Calculated properties

crystal  space group  system  functional  remark  highest phonon wavenumber at q = 0 (without LO–TO splitting) [cm^-1]
ordered Sn0.4Si0.6  Imm2, orthorhombic  P = 1.5 GPa  DFT-PBEsol  without LO-TO splitting  448
Sr2HfSe4  Pbam, orthorhombic  -  SevenNet-l3i5+D3(BJ) (machine-learned potential)  without LO-TO splitting  202
Rh2PtAl3  P4/mmm, tetragonal  -  DFT-PBEsol  without LO-TO splitting  357
Ta3NbTi2C6  P3m1  -  DFT-PBEsol  without LO-TO splitting  713